Calculated properties

According to r²SCAN+rVV10, Be12Hf13Te12 (No. 59) has a net magnetization of 0.0 Bohr magnetons per atom.
According to r²SCAN+rVV10, the PdPtSb2Se2 (1 1 0) surface (No. 29) has a surface energy per unit area of 0.7 J/m2.
At the r2SCAN level, Ba2TaSbO6 (No. 146) shows a ΔE_f of -2.7 eV atom⁻¹.
At the r2SCAN level, Al2Ge2O7 (No. 2) shows a ΔE_f of -2.5 eV atom⁻¹.
At the r2SCAN level, Ti6IrPt6Ge2As5 (No. 1) shows a calculated density of 9.88 g/cm^3, an energy above the lowest-energy combination of other phases of 20 meV per atom and a crystal binding energy relative to isolated atoms of 5.46 eV atom⁻¹.
At the r²SCAN, harmonic level, Ca4SnS5 (No. 12) shows a lowest Γ-point optical phonon frequency (r2SCAN, negative if imaginary) of 54 cm^-1, a highest q = 0 phonon frequency from the analytic part of the r2SCAN dynamical matrix of 274 cm^-1, a minimum r2SCAN phonon frequency at cell-doubling zone-boundary points (negative if imaginary) of 34 cm^-1, a largest imaginary phonon frequency (r2SCAN, given as negative, 0 if none) of 0 cm^-1, a maximum phonon frequency (r2SCAN) of 331 cm^-1 and a r²SCAN mean phonon frequency of 181 cm^-1.
According to r²SCAN+rVV10, the (130) surface of K2PbSnCl6 (P21/c) has a surface energy per unit area of 0.3 J/m2.
According to r2SCAN, Rh3BO6 (No. 62) has a shear modulus G of 107 GPa and a Young's modulus E of 279 GPa.